Simulation summary

## wurtzite GaN [P63mc], Cl on N's site
r²SCAN results
d_NN(Cl–Ga) at q = +2: 2.34 angstrom
magnitude of the Cl displacement from its lattice site for defect charge +2: 0.05 angstrom

## zinc-blende GaSb [F-43m], Cl on Sb's site
DD-RSH-CAM results
d_NN(Cl–Ga) at q = +2: 2.49 angstrom
magnitude of the Cl displacement from its lattice site for defect charge +2: 0.32 angstrom
d_NN(Cl–Ga) at q = 0: 2.48 angstrom
magnitude of the Cl displacement from its lattice site for defect charge 0: 1.04 angstrom
d_NN(Cl–Ga) at q = -1: 2.44 angstrom
magnitude of the Cl displacement from its lattice site for defect charge -1: 1.32 angstrom